DFT results

[r2SCAN shifted to the HSE06 gap] K1 O1 Pa1 S2 in P4/mmm, No. 123: calculated absorption threshold measured from the band-gap energy = 0.11 eV, lowest photon energy with direct absorption coefficient α_dir ≥ 10 μm⁻¹ = 2.59 eV, direct-transition absorption coefficient α(589 nm) = 0.00 per μm, photovoltaic efficiency limit of a 0.5 μm film from direct optical transitions = 12.7 %
[r2SCAN] Cu1 Pd6 Ta1 in P4/mmm, No. 123: mean atoms-in-molecules (AIM) basin volume for Ta = 12.6 Å^3, mean atoms-in-molecules (AIM) basin volume for Pd = 15.6 Å^3, mean atoms-in-molecules (AIM) basin volume for Cu = 11.8 Å^3
[r2SCAN] K2PdTe3O12 in R-3m: K/μ = 1.41, longitudinal acoustic velocity = 6.75 km/s, S-wave velocity VS = 4.08 km/s, mean sound velocity vm = 4.51 km/s, Debye temp. = 555 K, lower limit of lattice thermal conductivity = 1.4 W/m·K
[r2SCAN] Ag2 Sn1 Sr3 in Cmmm, No. 65: real part of the dielectric function at 633 nm = -4.8, Im(ε) at 633 nm = 9.3
[HSE06] Fr1 O2 Rb1 in C2/c, No. 15: calculated bandgap = 3.02 eV
[r2SCAN] Ca1 Co1 Ga2 Zn1 in P4/mmm, No. 123: magnitude of CQ(Co) = 16.7 MHz, max. NQR freq. (Co) = 3.58 MHz, Vzz at the Zn nucleus = -10.9 ×10²¹ V/m², (Vxx − Vyy)/Vzz at the Zn site = 0.00, magnitude of CQ(Zn) = 32.2 MHz, max. NQR freq. (Zn) = 9.65 MHz
[r2SCAN+U+rVV10] Ag4 Cl12 Cs1 Mn3 in R32, No. 155: ΔHf = -1.16 eV atom⁻¹
[r2SCAN] Al1 Bi1 O3 in P4mm, No. 99: formation energy relative to the convex hull = 54 meV atom⁻¹, cohesion energy = 5.14 eV atom⁻¹, calculated density = 7.98 g/cm3, formation enthalpy with spin-orbit coupling = -2.165 eV atom⁻¹; vs observed: Al1 Bi1 O3 (perovskite, R3c): density 8.201 g/cm³ (from unit-cell volume)
[r2SCAN] Ir1 Sr1 Zn2 in R3m, No. 160: interband imaginary permittivity ε″ at 0.5 eV = 38, interband imaginary permittivity ε″ at 0.75 eV = 53, interband imaginary permittivity ε″ at 1 eV = 16, interband imaginary permittivity ε″ at 1.25 eV = 13, interband imaginary permittivity ε″ at 1.5 eV = 22, interband imaginary permittivity ε″ at 2 eV = 15
[r2SCAN+rVV10] C₁₂H₁₂N₄NiO₄ in Fddd, No. 70: total magnetic moment per atom = 0.00 μB/atom
[HSE06] F2 In2 O5 Sr3 in I4/mmm, No. 139: calculated bandgap = 3.22 eV
[r2SCAN+U+rVV10] Cl8 Co2 Tl1 Y1 in R-3, No. 148: separation of the two highest valence bands in the VBM spin channel = 0.02 eV